Simulation summary

LDA predicts that Ba2NiN2 (space group Fmmm) (remark: doubtful: it includes the strain energy of another functional's geometry) has a formation energy of -0.64 eV per atom.

r²SCAN gives Hf₃AlN₂ (space group Immm, #71) a formation energy of -0.93 eV per atom.

r²SCAN gives AlGaS3 (space group Cc) a formation energy of -1.05 eV per atom.

r²SCAN gives CsKSe (space group R3̄m, #166) a formation energy of -1.28 eV per atom.

r²SCAN+D3(BJ)-ATM gives Mg2SnGeN4 (space group Pmn21) (remark: doubtful: it includes the strain energy of another functional's geometry) a formation energy of -0.64 eV per atom.

r²SCAN+D3(BJ)-ATM predicts that RbGaBr3 (space group C2/m) (remark: doubtful: it includes the strain energy of another functional's geometry) has a formation energy of -1.57 eV per atom.

PET-OMAD-S (machine-learned potential) gives TiNb₃B₄ (space group Pmm2, #25) a formation energy of -0.87 eV per atom.

r²SCAN predicts that AgCuAl2Te4 (space group I-42m) has a formation energy of -0.41 eV per atom.